We ran r2SCAN molecular dynamics on one impact of a neutral 25 eV F atom on F-bearing amorphous SiO₂, rearranged (incidence ⊥ surface, F 0.56 Å off the incident axis at depth 1.4 Å, Si 0.92 Å off it at depth 2.3 Å, slab T = 0 K, depth from the top host atom (+ below, − above)) (remark: one trajectory, not a mean; a learned potential made the glass) and found that its kinetic energy of the slab (at 0.6 fs) is 0.00 eV, its kinetic energy of the slab (at 4.5 fs) is 0.00 eV, its kinetic energy of the slab (at 8.5 fs) is 0.02 eV, its kinetic energy of the slab (at 13.8 fs) is 5.60 eV, its kinetic energy of the slab (at 21.3 fs) is 17.22 eV and its kinetic energy of the slab (at 29.9 fs) is 14.60 eV.

When one impact of a neutral 25 eV Ar atom on β-Si3N4(0001) with 6.0 NH2 and 6.0 NH per nm², after 6.0 exchanges per nm² of NH2 for Cl (incident along the normal, aimed at a point 0.1 Å from the highest Si atom, on a line that passes 1.00 Å from Cl 1.7 Å above the top and 0.10 Å from Si 0.1 Å below the top, slab at 0 K, depths below the host's highest atom, negative above it) is calculated with r2SCAN molecular dynamics (remark: one trajectory, not a mean), the kinetic energy of the slab (at 37.6 fs) is 11.07 eV, the kinetic energy of the slab (at 49.6 fs) is 7.78 eV, the kinetic energy of the slab (at 112.5 fs) is 9.84 eV, the kinetic energy of the slab (at 156 fs) is 8.24 eV, the kinetic energy of the slab (at 177 fs) is 8.16 eV and the kinetic energy of the slab (at 214.5 fs) is 7.42 eV.